DFT results

Formula & Space group & System & Method & Remark & Result & measured \\
\hline
triclinic C12H16Cl2AuN4O2 & P-1 & +1.6% biaxial strain in the (001) plane, other dimensions held & HSE06+D3(BJ) & doubtful: the average over energy may be far from the value at the Fermi level itself, and can even change the other way & density of states within about 0.4 eV of the Fermi level 0.067 states/eV per atom & - \\
orthorhombic Ni4VTa & Pmmn & - & HSE06 & - & density of states within about 0.4 eV of the Fermi level 0.344 states/eV per atom & - \\
monoclinic Pd5Mn3 & P2/m & - & r2SCAN & - & density of states within about 0.4 eV of the Fermi level 0.371 states/eV per atom; largest spin moment on one atom 4.274 μB & Pd5Mn3 (orthorhombic, Cmmm): ordered moment = 3.4 μB (powder, for Mn, other of two inequivalent Mn sites, neutron diffraction) \\
orthorhombic Ni6PdIr2Mn3 & Pmm2 & - & PBEsol & - & density of states within about 0.4 eV of the Fermi level 1.096 states/eV per atom; spin polarisation near the Fermi level 22.61 %; largest spin moment on one atom 3.292 μB & - \\
trigonal ordered InP0.5As0.5 & P3m1 & - & r2SCAN & - & density of states within about 0.4 eV of the Fermi level 0.333 states/eV per atom; energy relative to the P-3m1 order with 12% unlike pairs 0.415 meV/atom & - \\
NbSn4S6Se4 & P3m1 & +2.4% shear strain between [11-20] and [1-100] & r²SCAN+D3(BJ) & - & density of states within about 0.4 eV of the Fermi level 0.171 states/eV per atom; energy relative to the unstrained cell 2.083 meV/atom; shear stress 1.179 GPa & - \\
tetragonal TiW3Zr2C6 & P4mm & -1% biaxial strain in the (100) plane & r²SCAN-L & - & density of states within about 0.4 eV of the Fermi level 0.401 states/eV per atom & - \\
Cr2BiTe6 & P-31m & spins alternating (11-20) planes & r2SCAN & - & density of states within about 0.4 eV of the Fermi level 0.504 states/eV per atom; largest spin moment on one atom 2.801 μB & - \\
monoclinic Al8Mo3Ti & Pm & - & r2SCAN & - & density of states within about 0.4 eV of the Fermi level 0.508 states/eV per atom & - \\
hexagonal VTi3C2P2 & P-6m2 & P-6m2 order with 20% unlike pairs & rev-vdW-DF2 & - & density of states within about 0.4 eV of the Fermi level 0.468 states/eV per atom & - \\
rhombohedral CuCo9WTa & R3m & - & r2SCAN & - & density of states within about 0.4 eV of the Fermi level 0.737 states/eV per atom; spin polarisation near the Fermi level -60.36 %; shear modulus (Hill average) 94.79 GPa; Young's modulus (Hill average) 250.5 GPa; elastic constant C11 376.7 GPa; elastic constant C12 205.5 GPa & - \\
rhombohedral Ti5Sc3N8 & R-3m & -1% uniaxial strain along [1-100] & r2SCAN & - & density of states within about 0.4 eV of the Fermi level 0.348 states/eV per atom; energy relative to the unstrained cell 1.558 meV/atom; uniaxial stress, positive in tension -4.607 GPa & - \\
Fe14AlPb & Cmmm & on the lattice of Fe14AlGe & r2SCAN & - & density of states within about 0.4 eV of the Fermi level 0.604 states/eV per atom; spin polarisation near the Fermi level -39.78 %; largest spin moment on one atom 2.836 μB & - \\
tetragonal C12H36Br2P4Tc & I-42m & at 2 GPa & PBEsol & - & density of states within about 0.4 eV of the Fermi level 0.060 states/eV per atom; spin polarisation near the Fermi level -69.36 %; largest spin moment on one atom 0.884 μB & - \\
rhombohedral CoIrZr2 & R-3m & - & HSE06 & - & density of states within about 0.4 eV of the Fermi level 0.347 states/eV per atom; largest spin moment on one atom 1.889 μB & - \\
rhombohedral Sc2Ta3S6 & R32 & - & HSE06 & - & density of states within about 0.4 eV of the Fermi level 0.524 states/eV per atom & - \\
cubic InAuNi2 & Fm-3m & - & HSE06 & - & density of states within about 0.4 eV of the Fermi level 0.387 states/eV per atom & - \\
trigonal W3VS4Te4 & P3m1 & - & HSE06 & - & density of states within about 0.4 eV of the Fermi level 0.238 states/eV per atom; spin polarisation near the Fermi level 10.93 % & - \\
tetragonal Ir4Pd4Si3Ge & I4mm & - & PBEsol & - & density of states within about 0.4 eV of the Fermi level 0.551 states/eV per atom & - \\
trigonal AuPd2Te6 & P-31c & - & PBEsol & - & density of states within about 0.4 eV of the Fermi level 0.504 states/eV per atom; energy relative to the P-31m order with 67% unlike pairs 2.014 meV/atom & - \\
FePd2 & Pnma & - & r2SCAN & - & density of states within about 0.4 eV of the Fermi level 0.685 states/eV per atom; spin polarisation near the Fermi level -66.39 %; largest spin moment on one atom 3.392 μB & - \\
monoclinic SnHfSe2Te2 & Pm & - & LDA & - & density of states within about 0.4 eV of the Fermi level 0.349 states/eV per atom & - \\
tetragonal Ga2Pd2U & I4/mmm & - & r2SCAN & - & density of states within about 0.4 eV of the Fermi level 0.788 states/eV per atom; largest spin moment on one atom 2.710 μB & - \\
Ca2Ag7AuP4 & Pm & - & LDA & - & density of states within about 0.4 eV of the Fermi level 0.178 states/eV per atom & - \\
trigonal Zn2Ag2Sr3Sb4 & P-3m1 & +4.5% shear strain between [1-100] and [0001] & HSE06 & - & density of states within about 0.4 eV of the Fermi level 0.032 states/eV per atom & - \\
monoclinic SnMnS4 & P2/m & no spin & BEEF-vdW & - & density of states within about 0.4 eV of the Fermi level 1.011 states/eV per atom & - \\
trigonal Zr2WNbS8 & P3m1 & at 1.5 GPa & SCAN+rVV10 & - & density of states within about 0.4 eV of the Fermi level 0.312 states/eV per atom & - \\
monoclinic Al7Ni2Nb2Ta & Cm & at 8 GPa & SCAN & - & density of states within about 0.4 eV of the Fermi level 0.548 states/eV per atom & - \\
monoclinic Re3W2S6Se4 & Cm & - & HLE17 & - & density of states within about 0.4 eV of the Fermi level 0.408 states/eV per atom & - \\
CoPd2IrGe8 & C2 & at 3 GPa & r2SCAN & - & density of states within about 0.4 eV of the Fermi level 0.282 states/eV per atom & - \\
La2CoO4 & Cmce & - & LDA & - & density of states within about 0.4 eV of the Fermi level 0.361 states/eV per atom; spin polarisation near the Fermi level -58.68 %; largest spin moment on one atom 1.602 μB & ordered moment = 2.9 μB (for Co) \\
tetragonal Mo2Ca3O7 & I4/mmm & - & HSE06 & - & density of states within about 0.4 eV of the Fermi level 0.307 states/eV per atom & - \\